Simulation summary

DFT-PBEsol gives Sn₂Hg₂SeTe₃ [#12] a mean distance from the Hg site to its 6 nearest neighbours of 3.023 Å.
DFT (r2SCAN) predicts that SnHg2STe2 [C2/m] has a mean distance from the Hg site to its 6 nearest neighbours of 3.049 Å.
hybrid DFT (HSE06) gives mercuric molybdate [#13] a mean distance from the Hg site to its 6 nearest neighbours of 2.410 Å.
DFT-PBEsol predicts that Sn₄Hg₃PbSe₂Te₆ [#6] has a mean distance from the Hg site to its 6 nearest neighbours of 3.033 Å.